1. Cu2AuPS4 [I-42m], (001) surface, ending in half a plane of Cu over 2 S, from the bulk band edges: HSE06 hybrid DFT electron affinity 3.35 eV
2. kesterite Cu2ZnSnS4, V_Cu center, site 2c at 0 0.5 0.25, in the growth that favours it most: r²SCAN with HSE06 band edges formation energy at the VBM for charge state 0 1.05 eV, formation energy at the VBM for charge state -1 1.10 eV
3. CsSbH2Cl8 [P-1, #2], W_Sb center: r²SCAN+rVV10 with HSE06 band edges (remark: further charges may be stable) no. of unpaired e⁻ (charge +1) 0.00, no. of unpaired e⁻ (charge 0) 1
4. Zn2TeSe [I-42d, #122], (110)-oriented surface, Zn termination above TeSe, from the bulk band edges: HSE06 hybrid DFT electron affinity 3.61 eV
5. Ca2In9Ga [P4/mmm, #123], (001)-oriented surface, 2 In termination above InGa: r2SCAN meta-GGA work function 3.99 eV
6. InGeTaS5 [P-1, #2], (1-11)-oriented surface, S termination above 2 S, from the bulk band edges: HSE06 hybrid DFT IP 6.01 eV
7. C16H36Ag2N4O5 [C2, #5], (001)-oriented surface, H termination above H, CH, CH (out of CH2) and H, from the bulk band edges: r²SCAN+rVV10 IP 4.55 eV
8. LiEu4(CN2)3I3 [P63/mmc, #194], (11-21)-oriented surface, N termination above C (out of LiC3) and N: r2SCAN meta-GGA work function 3.04 eV
9. Ba2SnS4 [Ama2, #40], (100)-oriented surface, half a layer of Ba termination above S, from the bulk band edges: r²SCAN+rVV10 IP 4.96 eV
10. thenardite-type Cd2SiO4, (010)-oriented surface, 2 O termination above Cd, from the bulk band edges: r2SCAN meta-GGA electron affinity 5.44 eV
11. wurtzite ZnO, migration of the Ti_Zn–V_Zn pair, net charge 0: r2SCAN meta-GGA barrier to migration along the (0 0 1) plane 1.39 eV, highest solute-jump saddle-point energy Esp 1.39 eV, upper bound on the 3D migration barrier 1.89 eV
12. CoPSe [Pbca, #61], As_Se center, in the growth that favours it most: r²SCAN with HSE06 band edges formation energy at the VBM for charge state 0 1.04 eV, formation energy at the VBM for charge state -1 1.06 eV
13. TlScMo2O8 [P-3m1, #164], (10-12)-oriented surface, O termination above O: r2SCAN meta-GGA filled surface-state position with respect to the VB maximum 0.13 eV, tensile surface stress τ averaged over in-plane directions 0.3 N/m
14. Ba2VS4 [P21/m, #11], (001)-oriented surface, Ba termination above S, from the bulk band edges: r²SCAN+rVV10 IP 2.89 eV
15. RuSbAs [Pmn21, #31], (010)-oriented surface, Sb termination above Ru: r2SCAN meta-GGA tensile surface stress τ averaged over in-plane directions 1.4 N/m
16. Cd2Sn2SbP3 [C2], In on Cd's site, in the growth that favours it most: r²SCAN+rVV10 with HSE06 band edges midgap formation energy 0.08 eV
17. Hg2CdSe3 [Cc, #9], V_Se center, site 4a at 0.37 0.42 0.12: r²SCAN+rVV10 with HSE06 band edges (remark: further charges may be stable) trap level Et − Ev (2+/+) 0.36 eV, trap depth Ec − Et (2+/+) 0.01 eV, trap level Et − Ev (+/0) 0.37 eV, trap depth Ec − Et (+/0) 0.00 eV
18. zinc-blende GaAs, interstitial Zn (Zn_i) diffusion, doubly positive: HSE06 hybrid DFT 3D migration energy barrier Em 0.48 eV
19. SrZr4(AsO4)6 [R-3, #148], (01-12)-oriented surface, As termination above O, from the bulk band edges: HSE06 hybrid DFT electron affinity 2.05 eV
20. perovskite YGaO3 [Pnma, #62], neutral V_O center, site 4c at 0.47 0.25 0.61, O-rich: r2SCAN meta-GGA formation enthalpy 5.86 eV
21. Li2AuSn2 [I41/amd, #141], (101)-oriented surface, Sn termination above Li: r2SCAN meta-GGA work function 3.73 eV
22. BaCuSF [P4/nmm, #129], O_F center: HSE06 hybrid DFT trap level Et − Ev (0/-) 0.12 eV, trap depth Ec − Et (0/-) 2.64 eV
23. A-type La2O3, V_La-F_O: r2SCAN meta-GGA (remark: the host may rearrange around F_O–v_La(+1); F_O–v_La can rearrange into a lower defect; the host may rearrange around v_La(0)) complex binding energy ((F_O-V_La)⁺ formed from F_O⁺ + V_La⁰, isolated defects minus complex) 0.35 eV
24. AgCd2InS4 [I-42m, #121], Mg_In center, in the growth that favours it most: r²SCAN+rVV10 with HSE06 band edges formation energy at the VBM for charge state +1 1.78 eV, formation energy at the VBM for charge state 0 1.40 eV, formation energy at the VBM for charge state -1 1.50 eV